Computed values

isolated system of one neutral zinc atom and one neutral iridium atom, collision: head-on, energy: CM frame, electronic state: lowest found
functional: scalar-relativistic ωB97M-V
remark: not checked against measurements; lacks spin-orbit coupling, which matters here
distance of closest approach (at 1 eV): 1.929 Å
distance of closest approach (at 3 eV): 1.808 Å
distance of closest approach (at 10 eV): 1.609 Å
distance of closest approach (at 30 eV): 1.377 Å
distance of closest approach (at 100 eV): 1.111 Å